Computed values

We ran RPBE-D3//r²SCAN+rVV10 on Mo(CO)6 adsorption on NH2- and H-covered Si(100)-2×1, one NH2 and one H per dimer, all NH2 on the same side of the row (coverage 0.85 per nm², intact) (remark: not checked against measurements) and found that its adsorption energy (negative if bound) is -0.43 eV. We ran B3LYP-D4/C-PCM with no outer waters on [Cu(NO3)(OH)(H2O)4](aq) (octahedral, doublet, ligand bound by 1 O; ligand, in any protonation state: nitrate) and found that its O-H bond length of the most positive H is 0.972 Å, its zero-point energy is 327.6 kJ/mol and its coordination number of Cu is 6.